Simulation summary

formula, symmetry, theory, K_0 [GPa]
rhombohedral CuPr4S3, "R-3m, rhombohedral", DFT-r2SCAN, 78